Simulation summary

When orthorhombic Ge<sub>2</sub>SeTe [Pmn2<sub>1</sub>] is calculated with rev-vdW-DF2, the formation enthalpy is -0.1 eV/atom.

When WSe3 [P4/mbm] is calculated with PBE (remark: doubtful: it includes the strain energy of another functional's geometry), the formation enthalpy is 0.0 eV/atom.